According to r2SCAN, Yb₂NpO₆ [P4₂/mnm] has a formation energy of -3.3 eV/atom.

According to r2SCAN+U, NiV₁₁O₁₈ [P1] has a formation energy of -2.4 eV/atom.

At the r2SCAN level, HgIr₂O₆ [C2/m] shows a formation energy of -0.7 eV/atom.

According to r2SCAN+rVV10, C₆H₄O₄N₂·2H₂O [P1̄] has a formation energy of -0.7 eV/atom.

According to r2SCAN, Co₂PdPt₃ [P3̄m1] has a formation energy of -0.1 eV/atom.

At the r2SCAN+rVV10 level, C12H16Br2CuN8 [C2/c] shows a formation energy of -0.1 eV/atom.

At the r2SCAN level, AcAgOSe [P4/nmm] shows a formation energy of -2.2 eV/atom.

At the r2SCAN+rVV10 level, AgTe₂Se [I4mm] shows a formation energy of 0.0 eV/atom.